Computed values

At the hybrid DFT (HSE06) level, rhombohedral Ag3 B1 O3 (R-3c, rhombohedral) shows a theoretical energy gap of 2.27 eV.
At the hybrid DFT (HSE06) level, NH4F (P63mc) shows a theoretical energy gap of 7.79 eV.
At the r2SCAN+U+rVV10 level, monoclinic ordered Rb0.5K0.5FeSiO4 (P2_1, monoclinic) shows a theoretical energy gap of 3.25 eV.
According to DFT (r2SCAN), tetragonal Nb4 Ni1 Zr4 (I4/mmm, tetragonal) has a theoretical energy gap of 0.00 eV.